First-principles data

Within HSE06, as a correction to r²SCAN+rVV10, the (11-2) facet of Ag2ZnSiSe3S (Cm, No. 8) (remark: about 0.9 eV more on a face of like energy) is found to have an ionisation potential at the HSE06 level of 5.66 eV and a HSE06 electron affinity of the most stable surface of 3.98 eV.